Q: What does r²SCAN+rVV10//rev-vdW-DF2 give for the step from cyclo[CCH$_2$CH$_2$CH(O)CHCH$_2$CH$_2$CH]* and O* (initial state) to cyclo[CCH(O)CH$_2$CH$_2$CCHCH$_2$CH$_2$]* and OH* (final state) on the Ru(0001) facet (remark: not checked against measurements)?
A: The ΔE$_{rxn}$ (species adsorbed separately) is 0.65 eV.

Q: What does r²SCAN+rVV10//rev-vdW-DF2 give for NH$_2$ dissociation to NH + H on Mo(110) with 12.5 preadsorbed NH per nm² (simulation cell of 1.12 nm² in the surface plane) (remark: not checked against measurements; the layer rearranges into a higher form than its reference, and a lower one may exist)?
A: The ΔE$_{rxn}$ (species adsorbed separately) is -0.37 eV.

Task: estimate the rev-vdW-DF2 result for the reaction H$_2$O* + F* → HF* + OH* on the Rh(111) surface (remark: not checked against measurements).
Answer: ΔE$_{rxn}$ (species adsorbed separately) 0.18 eV